Computed values

triclinic C$_{14}$H$_{22}$N$_{2}$NiO$_{4}$S$_{4}$ in #2 | r²SCAN+rVV10 | energy above hull 131 meV/atom | cohesive energy 4.50 eV/atom | density 1.69 g/cm³